Simulation summary

Formula, Functional, Remark, Formation energy when neutral (from diamond-structure Ge) [eV], "Energy of formation when neutral, germanium-rich environment [eV]", "Energy of formation when neutral, sulfur-rich environment [eV]"
an adatom of Ge on free-standing monolayer GeS (puckered), rev-vdW-DF2, not checked against measurements, 1.49, 1.49, 1.95